Computed values

| formula | case | method | remark | isotropic hyperfine constant a(²⁹Si) [MHz] | anisotropic part b of the silicon-29 hyperfine interaction (where A∥ = a + 2b) [MHz] |
|---|---|---|---|---|---|
| Si | Si$_{\mathrm{i}}$–B$_{\mathrm{Si}}$, charge 0, spin 1/2, about Cs symmetry, nucleus: Si with 4 Si at 2.34 to 2.35 Å, 3.48 Å from the atom with the most spin, mean of 2 alike | PBEsol on HSE06 geometries | this charge is never the stable one; the isotropic part lacks core polarization | -19.5 | -2.55 |